tetragonal CaNi4Si2 (101) [I4/mcm, No. 140], slab thickness = 7.6 Å / DFT (r2SCAN) / ⟨dNN⟩: 2.377 Å / slab thickness between the outermost nuclei: 7.027 Å / closest atom–atom distance: 2.272 Å
triclinic Pb4Sn2S3Se3 [P1, No. 1], In substituting for Sn (InSn) (next to 2 S and 4 Se), 1-in-4 replacement / DFT (PBEsol) / substitution energy E_sub: 0.3 eV
HfTiNi2 [R-3m], (11-20) surface, 6.2 Å film / DFT (PBEsol) / work function φ: 4.0 eV
tetragonal TiCo5Al4 [P4/mmm, No. 123] / DFT (PBEsol) / lattice parameter a: 2.870 Å / c-axis lattice parameter: 14.04 Å / density ρ: 6.470 g/cm^3 / ⟨dNN⟩: 2.459 Å / closest atom–atom distance: 2.451 Å
Sc3PdGa2, (101) film, about 9 Å thick ({310} on the underlying cubic axes), with Al for the outermost Ga / DFT (PBEsol) / average DOS within approximately ±0.2 eV of the Fermi level: 0.856 states/eV per atom
monoclinic CsRb2Au3SbAs [Cm, No. 8] / DFT (LDA) (remark: doubtful: it includes the strain energy of another functional's geometry) / ΔE_mix vs. R-3m CsRb2Au3Sb2 and R-3m CsRb2Au3As2: 5.956 meV atom⁻¹
tetragonal V3W2Al [P4/mmm, No. 123], Tl substituting for Al (Tl_Al), 1-in-4 replacement / hybrid DFT (HSE06) (remark: doubtful: the average over energy may be far from the value at the Fermi level itself, and can even change the other way) / average DOS within approximately ±0.4 eV of the Fermi level: 0.512 states/eV per atom
hexagonal ScTe [P63/mmc, No. 194], Nb substituting for Sc (NbSc), 1-in-16 replacement / DFT (PBEsol) / average DOS within approximately ±0.4 eV of the Fermi level: 0.671 states/eV per atom
trigonal Ti3VC2P2 [P3m1, No. 156], neutral C monovacancy (v_C) (next to 6 Ti), 32 atoms per supercell, pure elements as reference / DFT (r2SCAN) / formation enthalpy: 2.7 eV
rhombohedral CaZn2TeO6 [R3, No. 146], Cu substituting for Zn (CuZn) (site 1 of 2), 1-in-8 replacement / hybrid DFT (HSE06) / computed largest gap near EF: 3.432 eV / computed energy gap between occupied and unoccupied states: 3.432 eV / cell spin magnetic moment: 1 Bohr magnetons / largest local spin magnetic moment μ_spin: 0.766 Bohr magnetons
trigonal NbS [P3m1, No. 156], Pb substituting for Nb (PbNb), 1-in-18 replacement / PET-OMAD-S (machine-learned potential) / substitution energy E_sub: 3.7 eV
SrPtAl6 [P4/mmm], neutral Sr interstitial, 32-atom cell / HSE03+SOC / average DOS within approximately ±0.4 eV of the Fermi level: 0.250 states/eV per atom
Cr3Si-type Nb3Al, Pt substituting for Al (PtAl), x_Pt = 25% / MS-B86bl / average DOS within approximately ±0.4 eV of the Fermi level: 1.019 states/eV per atom
tetragonal YBiV2O8 [I-4m2, No. 119], H substituting for O (H_O) (site 2 of 2), x_H = 4.17% / PBEsol+DMFT / largest long-lived d-shell local moment in the paramagnetic state: 0.986 Bohr magnetons / instantaneous d-shell moment (maximum over sites): 1.644 Bohr magnetons
rhombohedral CaCu2Si (11-20) [R-3m, No. 166], slab thickness = 8.1 Å / DFT (r2SCAN) / work function φ: 3.9 eV
UMoC2 [Pnma] / SG4 / computed bandgap: 0.0 eV